Simulation summary

| compound | symmetry | method | remark | energy of formation [eV/atom] |
|---|---|---|---|---|
| VNb2HfC4 | I4/mmm, tetragonal | r²SCAN | - | -0.71 |
| ZnHg3MgTe5 | R3m, rhombohedral | MS0 | doubtful: it includes the strain energy of another functional's geometry | -0.42 |